DFT results

Within GGA-PBEsol, triclinic AuCuSn$_{2}$ in P1 is found to have a density of states within about 0.4 eV of the Fermi level of 0.367 states/eV per atom.